First-principles data

Task: estimate the PET-MAD-S 1.6 (machine-learned potential) result for Y4Au3Sb [I4/mmm] (on the lattice of Ca4Au3Sb).
Answer: G_Hill 19.15 GPa, Hill Young's modulus E_H 52.74 GPa, elastic modulus C11 101.8 GPa, elastic modulus C12 58.84 GPa, elastic modulus C13 54.67 GPa and elastic modulus C33 104.0 GPa

Task: estimate the EAM (force field) result for Fe5PtPdNi [Amm2, #38].
Answer: G_Hill 43.79 GPa, Hill Young's modulus E_H 119.6 GPa, ν (Hill average) 0.366, isotropic aggregate V_P 4.360 km s⁻¹, polycrystalline transverse sound velocity 2.005 km s⁻¹ and Debye temperature from elastic constants 292.3 K

Q: What does MACE-MPA-0 (machine-learned potential) give for W2B3 [Cmcm, #63] (on the lattice of Cr2B3)?
A: The G_Hill is 387.7 GPa, the Hill Young's modulus E_H is 986.8 GPa, the ν (Hill average) is 0.273, the isotropic aggregate V_P is 8.521 km s⁻¹, the polycrystalline transverse sound velocity is 4.765 km s⁻¹ and the Debye temperature from elastic constants is 796.9 K.

Task: estimate the BEEF-vdW result for Ca3Cu2Zn2P4 [P-3m1].
Answer: G_Hill 46.34 GPa, Hill Young's modulus E_H 112.8 GPa, elastic modulus C11 156.6 GPa, elastic modulus C12 40.18 GPa and elastic modulus C13 28.64 GPa

Task: estimate the DFT-PBEsol result for CsKZnPb [Ama2, #40] (on the lattice of CsKCdPb).
Answer: G_Hill 4.02 GPa, Hill Young's modulus E_H 10.57 GPa, ν (Hill average) 0.316, isotropic aggregate V_P 1.841 km s⁻¹ and polycrystalline transverse sound velocity 0.954 km s⁻¹

Task: estimate the DFT-PBEsol result for Zr2MnFeIr2Al2 [P-4m2, #115].
Answer: G_Hill 92.01 GPa, Hill Young's modulus E_H 239.5 GPa, elastic modulus C11 329.2 GPa, elastic modulus C12 125.1 GPa, elastic modulus C13 146.9 GPa and elastic modulus C33 314.6 GPa

Task: estimate the DFT-r2SCAN result for Sr4CuAuSb2 [P4/mmm, #123] (on the lattice of Sr4CuAuBi2).
Answer: G_Hill 21.51 GPa, Hill Young's modulus E_H 53.26 GPa, elastic modulus C11 61.40 GPa, elastic modulus C12 28.63 GPa and elastic modulus C13 12.16 GPa

Q: What does MACE-MPA-0 (machine-learned potential) give for Li2SnSTe2 [P3m1]?
A: The G_Hill is 9.41 GPa, the Hill Young's modulus E_H is 25.11 GPa, the elastic modulus C11 is 36.95 GPa, the elastic modulus C12 is 24.28 GPa, the elastic modulus C13 is 15.91 GPa and the elastic modulus C33 is 41.24 GPa.

Q: What does DFT-r2SCAN give for FeSi2 [Cmce, #64]?
A: The G_Hill is 147.3 GPa, the Hill Young's modulus E_H is 353.9 GPa, the ν (Hill average) is 0.201, the isotropic aggregate V_P is 8.807 km s⁻¹ and the polycrystalline transverse sound velocity is 5.388 km s⁻¹.
In the lab, it shows a Young's modulus of 205 GPa.

Task: estimate the MACE-MPA-0 (machine-learned potential) result for IrCo5Pt2 [Amm2, #38].
Answer: G_Hill 105.4 GPa, Hill Young's modulus E_H 275.2 GPa, ν (Hill average) 0.305, isotropic aggregate V_P 5.124 km s⁻¹, polycrystalline transverse sound velocity 2.712 km s⁻¹ and Debye temperature from elastic constants 386.8 K

Task: estimate the DFT-PBEsol result for ordered AuInS1.5Te0.5 [C2, #5].
Answer: G_Hill 13.70 GPa, Hill Young's modulus E_H 35.64 GPa, ν (Hill average) 0.301, isotropic aggregate V_P 2.624 km s⁻¹, polycrystalline transverse sound velocity 1.401 km s⁻¹ and Debye temperature from elastic constants 158.9 K

Task: estimate the MACE-MPA-0 (machine-learned potential) result for Ag2TiS2Te [Cmc21, #36].
Answer: G_Hill 11.43 GPa, Hill Young's modulus E_H 30.73 GPa, ν (Hill average) 0.345, isotropic aggregate V_P 3.177 km s⁻¹, polycrystalline transverse sound velocity 1.546 km s⁻¹ and Debye temperature from elastic constants 173.8 K

Q: What does CHGNet 0.3.0 (machine-learned potential) give for Y2C [R-3m, #166]?
A: The G_Hill is 10.23 GPa, the Hill Young's modulus E_H is 28.25 GPa, the elastic modulus C11 is 96.20 GPa, the elastic modulus C12 is 45.61 GPa, the elastic modulus C13 is 22.30 GPa and the elastic modulus C33 is 36.42 GPa.

Q: What does SevenNet-0 (machine-learned potential) give for CaAuO2 [Cmmm]?
A: The G_Hill is 31.70 GPa, the Hill Young's modulus E_H is 85.69 GPa, the ν (Hill average) is 0.352, the isotropic aggregate V_P is 4.243 km s⁻¹, the polycrystalline transverse sound velocity is 2.029 km s⁻¹ and the Debye temperature from elastic constants is 278.6 K.

Task: estimate the DFT-PBEsol result for GaB3NPAs2 [Cm].
Answer: G_Hill 109.1 GPa, Hill Young's modulus E_H 263.5 GPa, median optical transition energy 4.859 eV, ν (Hill average) 0.208 and empirically estimated Vickers hardness 16.47 GPa

Task: estimate the HSEsol result for LaCr2AlO6 [R3, #146] (remark: not the ground state).
Answer: G_Hill 105.7 GPa, Hill Young's modulus E_H 271.9 GPa, elastic modulus C11 370.3 GPa, elastic modulus C12 151.7 GPa, elastic modulus C13 134.6 GPa and elastic modulus C33 328.1 GPa

Task: estimate the SevenNet-l3i5 (machine-learned potential) result for Cr4ZrSe8 [P-3m1, #164].
Answer: G_Hill 28.41 GPa, Hill Young's modulus E_H 72.04 GPa, elastic modulus C11 96.08 GPa, elastic modulus C12 39.53 GPa, elastic modulus C13 30.69 GPa and elastic modulus C33 76.55 GPa

Task: estimate the EAM (force field) result for AlW4Mo5 [P4/mmm, #123].
Answer: G_Hill 113.2 GPa, Hill Young's modulus E_H 293.5 GPa, elastic modulus C11 415.0 GPa, elastic modulus C12 164.9 GPa, elastic modulus C13 160.1 GPa and elastic modulus C33 368.1 GPa

Task: estimate the PET-MAD-S 1.6 (machine-learned potential) result for ordered Ca2Zn0.5Cd0.5 [P4/nmm, #129].
Answer: G_Hill 16.92 GPa, Hill Young's modulus E_H 41.33 GPa, elastic modulus C11 46.31 GPa, elastic modulus C12 10.38 GPa, elastic modulus C13 17.76 GPa and elastic modulus C33 38.13 GPa

Q: What does PET-MAD-S 1.6 (machine-learned potential) give for CsLiZrF6 [P312, #149]?
A: The G_Hill is 10.91 GPa, the Hill Young's modulus E_H is 28.83 GPa, the elastic modulus C11 is 45.14 GPa, the elastic modulus C12 is 20.99 GPa, the elastic modulus C13 is 17.40 GPa and the elastic modulus C33 is 41.48 GPa.

Q: What does DFT-PBEsol give for TaCo5Zn4 [P4/mmm, #123] (remark: doubtful: the cell is unstable against strain in DFT)?
A: The G_Hill is 72.07 GPa, the Hill Young's modulus E_H is 191.7 GPa, the elastic modulus C11 is 230.2 GPa, the elastic modulus C12 is 185.6 GPa, the elastic modulus C13 is 148.7 GPa and the elastic modulus C33 is 267.9 GPa.

Q: What does PET-OMat-S (machine-learned potential) give for TaIr5 [C2/m, #12]?
A: The G_Hill is 179.0 GPa, the Hill Young's modulus E_H is 451.0 GPa, the ν (Hill average) is 0.260, the isotropic aggregate V_P is 5.113 km s⁻¹, the polycrystalline transverse sound velocity is 2.913 km s⁻¹ and the Debye temperature from elastic constants is 391.0 K.

Task: estimate the SevenNet-l3i5 (machine-learned potential) result for Pt5Cu [Cmmm, #65].
Answer: G_Hill 62.11 GPa, Hill Young's modulus E_H 170.4 GPa, ν (Hill average) 0.372, isotropic aggregate V_P 4.000 km s⁻¹, polycrystalline transverse sound velocity 1.808 km s⁻¹ and Debye temperature from elastic constants 245.4 K

Q: What does PET-OMat-S+D3(BJ) (machine-learned potential) give for BiGaCl6 [R-3, #148] (on the lattice of BiAlCl6)?
A: The G_Hill is 19.26 GPa, the Hill Young's modulus E_H is 49.06 GPa, the elastic modulus C11 is 60.04 GPa, the elastic modulus C12 is 18.08 GPa, the elastic modulus C13 is 26.93 GPa and the elastic modulus C33 is 62.35 GPa.